Computed values

Formula	System	Functional	Remark	Result
aqueous SiF$_{3}$-N(CH$_{3}$)$_{2}$ + F⁻ reaction (Si–N cleavage, SiCN cluster model)	associative pathway, 3 additional explicit waters, etchant concentration 1 mol/L	r2SCAN-D4/SMD//B3LYP-D4	this method missed its lab check	Gibbs energy of the reactant complex relative to the separated reactants (25 °C) 35.6 kJ/mol; Gibbs energy of the first intermediate relative to the separated reactants (adduct, 25 °C) -14.4 kJ/mol; Gibbs energy of the second intermediate relative to the separated reactants (adduct, 25 °C) 4.5 kJ/mol; Gibbs energy of the third intermediate relative to the separated reactants (adduct, 25 °C) -80.8 kJ/mol; Gibbs energy of the fourth transition state relative to the separated reactants (Si-N breaks, 25 °C) -44.7 kJ/mol; Gibbs energy of the product complex relative to the separated reactants (25 °C) -86.6 kJ/mol
SiH2Cl2 adsorbed on Si-terminated Mo3Si(110) precovered with 3.0 CO per nm²	1.35 nm² cell	optB88-vdW//rev-vdW-DF2	the same calculation in rev-vdW-DF2 missed its lab check on clean surfaces; an adsorbed state may be short-lived; it may split as it lands	adsorption energy (negative if bound) -1.35 eV; change in adsorption energy from the clean surface (positive if weaker) 0.09 eV